perovskite PbZrO3 (stress-free, space group R3c, pseudocubic axes a ≤ b ≤ c) was studied in r2SCAN+rVV10 (remark: not checked against measurements), where its mean interoctahedral B–X–B bond angle equals 160.5 deg and its maximum angular distortion of the unit cell from 90° equals 0.2 deg. Within r2SCAN+rVV10, BaTiO₃ perovskite (space group R3m, zero stress, pseudocubic axes with a ≤ b ≤ c) (remark: not checked against measurements) is found to have a mean interoctahedral B–X–B bond angle of 172.2 deg and a maximum angular distortion of the unit cell from 90° of 0.2 deg. Within r2SCAN+rVV10, CdSnO₃ perovskite (Pnma (No. 62), unstressed, pseudo-cubic axes ordered a ≤ b ≤ c) (remark: not checked against measurements) is found to have a mean interoctahedral B–X–B bond angle of 143.2 deg and a maximum angular distortion of the unit cell from 90° of 1.3 deg. Within r2SCAN+rVV10, perovskite SrTiO3 with 4 Ca for Sr in 8 formula units (one quasi-random cell, (001) film at -3% biaxial strain, space group P42mc, pseudocubic axes a ≤ b) (remark: not checked against measurements; the perovskite cell's tilts and polarity may come from its cation order; for one orientation of the dopants) is found to have a mean interoctahedral B–X–B bond angle of 159.1 deg.